Simulation summary

According to HSE06 hybrid DFT, thenardite-type Cd₂SiO₄ has a calculated band gap of 3.22 eV.